First-principles data

| Crystal | Space group | Theory | Remark | Enthalpy of formation [eV atom⁻¹] |
|---|---|---|---|---|
| HfZr3P4 | Pm-3m | r²SCAN+rVV10+SOC | - | -1.50 |
| Nb5Ta3 | P4/mmm | AM05 | - | 0.00 |
| Y4Se3S | Pm-3m | PBEsol+SOC | doubtful: it includes the strain energy of another functional's geometry | -1.90 |
| ZnFe2Y3 | P4/mmm | MACE-MPA-0 (machine-learned potential) | doubtful: it relaxed to a cell whose proportions differ from the given one's by over 8% | 0.00 |